DFT results

## SrYCuSi$_3$ (Fmmm)
DFT (r2SCAN) results
interband ε2 (3 eV): 14
interband ε2 (5 eV): 8.7

## TiTaNiAu (P4mm)
DFT (r2SCAN) results
interband ε2 (3 eV): 19
interband ε2 (5 eV): 9.0

## YAuAs$_2$ (Cmce)
DFT (r2SCAN) results
interband ε2 (0.5 eV): 14
interband ε2 (0.75 eV): 14
interband ε2 (1 eV): 16
interband ε2 (1.25 eV): 20
interband ε2 (1.5 eV): 23
interband ε2 (2 eV): 23

## Ti3Zn2Al4 (C2/m)
DFT (r2SCAN) results
interband ε2 (0.5 eV): 33
interband ε2 (0.75 eV): 33
interband ε2 (1 eV): 30
interband ε2 (1.25 eV): 25
interband ε2 (1.5 eV): 20
interband ε2 (2 eV): 14

## TiMn$_6$Ge$_6$ (P6/mmm)
DFT (r2SCAN) results
interband ε2 (0.5 eV): 49
interband ε2 (0.75 eV): 44
interband ε2 (1 eV): 33
interband ε2 (1.25 eV): 27
interband ε2 (1.5 eV): 23
interband ε2 (2 eV): 27

## Cu$_3$SbS$_4$ (P$\bar{4}$3m)
DFT (r2SCAN) results
interband ε2 (0.5 eV): 22
interband ε2 (0.75 eV): 15
interband ε2 (1 eV): 6.8
interband ε2 (1.25 eV): 3.6
interband ε2 (1.5 eV): 3.7
interband ε2 (2 eV): 5.5

## AgZn$_3$ (Cmcm)
DFT (r2SCAN) results
interband ε2 (0.5 eV): 40
interband ε2 (0.75 eV): 20
interband ε2 (1 eV): 21
interband ε2 (1.25 eV): 14
interband ε2 (1.5 eV): 13
interband ε2 (2 eV): 31

## Sr2AgAu6Si (C2/m)
DFT (r2SCAN) results
interband ε2 (3 eV): 6.2
interband ε2 (5 eV): 4.5